Computed values

## pristine (0001) facet of α-phase Al<sub>2</sub>O<sub>3</sub>, Cl atom (bonded to Al of the surface) of reacted SiH3Cl (split into SiH3 (on O) and Cl (on Al)), θ = 0.73 nm⁻²
PBEsol ΔSCF on r2SCAN+rVV10 geometries results
remark: its lab check passed, but had no case like this; other products may be lower
Cl 2p3/2 BE (vs. E<sub>vac</sub> of the adsorbate-free surface, one-point calibration to experiment): 202.97 eV

## (101)-oriented α-cristobalite SiO<sub>2</sub> with a single-silanol surface concentration of 4.9 × 10¹⁴ cm⁻², Cl atom (bonded to V; accepting an H bond from O; one of 3 alike) of intact adsorbed VOCl3, θ = 0.61 nm⁻²
r2SCAN ΔSCF on r2SCAN+rVV10 geometries results
remark: its lab check passed, but had no case like this
Cl 2p3/2 BE (vs. E<sub>vac</sub> of the adsorbate-free surface, one-point calibration to experiment): 204.95 eV

## pristine p(2×2)-reconstructed Si(100) with buckled dimers, Cl atom (in ClSi; bonded to Si) of reacted SiCl2 (split into ClSi (on Si) and Cl (on Si)), θ = 0.85 nm⁻²
PBEsol ΔSCF on r2SCAN+rVV10 geometries results
remark: its lab check passed, but had no case like this; other products may be lower
Cl 2p3/2 BE (vs. E<sub>vac</sub> of the adsorbate-free surface, one-point calibration to experiment): 204.26 eV